Calculations on an O atom (bonded to 4 In; 3.81 Å from the defect) at an O vacancy (charge +2; the missing O was bonded to 2 In, 1 Ga and 1 Zn; nearest metals Zn at 2.1 Å, In at 2.4 Å, Ga at 2.5 Å, In at 2.7 Å and Zn at 3.3 Å) in amorphous In-Ga-Zn oxide (In:Ga:Zn = 3:1:1) with LAK on r²SCAN geometries (remark: such values missed their lab check; a learned potential made the glass; includes a lasting rearrangement of the glass) yield a ¹⁷O C_Q of -2.01 MHz.